Computed values

V5MoMn4 (P4/mmm), (101) surface, 11.3 Å film by AM05 -> work function 3.51 eV
TaNb6Mo2 (C2/m, No. 12), (100)-oriented surface, 9.7 Å thick layer by r²SCAN -> work function 3.77 eV
Au8Ag (I4/mmm), (110) surface, 12.2 Å film by r²SCAN+SOC -> work function 5.07 eV
Ca5Pd4Au (P4/mmm), (110) surface, 9.9 Å film by r²SCAN -> work function 2.98 eV
Nb4W5 (I4/mmm, No. 139), (100)-oriented surface, 19.2 Å thick layer by r²SCAN -> work function 3.94 eV
Sr2TaO4 (I4/mmm), (100) surface, 4.0 Å film by HSE -> work function 2.60 eV
hcp elemental tin (P63/mmc, No. 194), (11-20)-oriented surface, 10.1 Å thick layer by rVV10 -> work function 4.14 eV; vs observed: Sn (A5, I41/amd): work function 4.31 eV (photoelectric)
Hf2ZnSi (P21/m), (110) surface, 8.9 Å film by BEEF-vdW -> work function 4.20 eV